First-principles data

Crystal	Case	Theory	Remark	Electron affinity from the bulk CBM at the surface with the lower vacuum level [eV]
freestanding (001)-oriented monoclinic Hf0.5Zr0.5O2 (P21/c) thin film with a thickness of 6 cation layers	Hf planes alternating with Zr planes, HF coverage: 2 per 27 Å² cell on each face	HSE06 on r2SCAN+rVV10 geometries	not checked against measurements; sensitive to the arrangement of H; the k-mesh can miss a band edge	2.80